a near-interface H_i at the GaAs(001)/pseudomorphic In$_{0.5}$Ga$_{0.5}$P interface (distance from interface 1 7.1 Å into GaAs, charge +1 structure bonded to 1 As + 1 Ga, charge -1 structure bonded to 1 Ga) was studied in HSE06 (remark: one site in one model; a metastable level; this method missed its lab check), where its vertical transition level relative to the valence band maximum of GaAs, q = +1 → 0 equals 1.48 eV, its ionic relaxation energy in charge state 0 after a vertical transition from charge state +1 equals 0.24 eV, its vertical transition level relative to the valence band maximum of GaAs, q = 0 → +1 equals 0.87 eV, its ionic relaxation energy in charge state +1 after a vertical transition from charge state 0 equals 0.36 eV and its configuration-coordinate difference ΔQ between the +1 and 0 charge states equals 2.9 amu^½ Å.
Within HSE06, Ga_As near the pseudomorphic Al$_{0.25}$Ga$_{0.75}$As/GaAs(001) heterointerface (in GaAs, 0.9 Å from interface 1, bonded to 4 Ga atoms) (remark: one site in one model; one charge is only metastable; not converged with the cell's size; this method missed its lab check) is found to have a vertical transition level relative to the valence band maximum of GaAs, q = +2 → +1 of 0.01 eV, an ionic relaxation energy in charge state +1 after a vertical transition from charge state +2 of 0.24 eV and a configuration-coordinate difference ΔQ between the +2 and +1 charge states of 3.1 amu^½ Å.